DFT results

r2SCAN+rVV10 predicts that a shorted capacitor of polar (Pca21) Hf0.5Zr0.5O2 (111) between Ru(0001) electrodes (6 cation planes thick, ordered alloy, hcp Ru strained to fit the film, abrupt single-domain model, polarization counted from cubic fluorite, with 1/4 O removed for each outermost cation at its top interface, polarized toward the top interface, at the interface that the polarization points away from) (remark: not checked against measurements) has a distance from the film's outermost cations to the electrode's first plane of 2.88 Å, a buckling of the electrode's first plane of 0.14 Å, a Bader charge of the nearer half of the electrode of 1.30 e/nm², a mean Bader charge of the film's outermost O of -1.24 e and a greatest height of the film's O beyond its outermost cations of 0.97 Å.
r2SCAN+rVV10 gives a ferroelectric Pca2_1 Hf<sub>0.5</sub>Zr<sub>0.5</sub>O<sub>2</sub>(001) film sandwiched between Mo(110) electrodes under short-circuit conditions (8 cation planes thick, ordered alloy, bcc Mo strained to fit the film, abrupt single-domain model, polarization counted from cubic fluorite, with Nb in place of all the outermost cations and 1/2 O added for each outermost cation at its top interface, polarized toward the top interface, at the interface that the polarization points toward) (remark: not checked against measurements) a distance from the film's outermost cations to the electrode's first plane of 2.50 Å, a buckling of the electrode's first plane of 0.47 Å, a Bader charge of the nearer half of the electrode of 3.45 e/nm², a mean Bader charge of the film's outermost O of -1.19 e and a greatest height of the film's O beyond its outermost cations of 1.19 Å.
r2SCAN+rVV10 gives a short-circuited W(110)/wurtzite Al<sub>0.67</sub>Sc<sub>0.33</sub>N(0001)/W(110) capacitor (8 cation planes thick, ordered alloy with zigzag chains of the rarer cation, bcc W strained to fit the film, abrupt single-domain model, at the interface that the polarization points toward) (remark: not checked against measurements) a distance from the film's outermost cations to the electrode's first plane of 2.61 Å, a buckling of the electrode's first plane of 0.36 Å, a Bader charge of the nearer half of the electrode of -3.75 e/nm², a mean Bader charge of the film's outermost N of -2.21 e and a greatest height of the film's N beyond its outermost cations of -0.33 Å.
r2SCAN+rVV10 gives a zero-bias (short-circuit) FE-Hf<sub>0.5</sub>Zr<sub>0.5</sub>O<sub>2</sub>(001) (Pca2_1) capacitor with two NiO<sub>2</sub>-terminated LaNiO<sub>3</sub>(001) contacts (8 cation planes thick, ordered alloy, cubic perovskite LaNiO3 strained to fit the film, abrupt single-domain model, polarization counted from cubic fluorite, at the interface that the polarization points toward) (remark: not checked against measurements; the electrode is strained by up to 6.2%; an electrode reconstructed) a distance from the film's outermost cations to the electrode's first plane of 1.84 Å, a buckling of the electrode's first plane of 0.71 Å, a Bader charge of the nearer half of the electrode of -3.89 e/nm², a mean Bader charge of the film's outermost O of -1.15 e and a greatest height of the film's O beyond its outermost cations of 0.14 Å.